Calculated properties

scalar-relativistic r2SCAN predicts that the isolated neutral Hf–Tl diatomic system (spin treatment: unrestricted, state: lowest found) has a net number of unpaired spins (1 Å apart) of 3, a net number of unpaired spins (1.1 Å apart) of 5, a net number of unpaired spins (1.2 Å apart) of 5, a net number of unpaired spins (1.3 Å apart) of 5, a net number of unpaired spins (1.4 Å apart) of 5 and a net number of unpaired spins (1.5 Å apart) of 5.

scalar-relativistic Hartree-Fock predicts that an isolated pair of neutral Ta and Pb atoms (lowest electronic state found, spin-unrestricted) (remark: unlike r2SCAN's) has a net number of unpaired spins (1.1 Å apart) of 3, a net number of unpaired spins (1.8 Å apart) of 3, a net number of unpaired spins (2 Å apart) of 3, a net number of unpaired spins (2.2 Å apart) of 5 and a net number of unpaired spins (2.4 Å apart) of 5.